DFT results

delta-WN [P-6m2], +2% biaxial strain in the (0001) plane; DFT-r2SCAN; calculated VBM–CBM gap 0.0 eV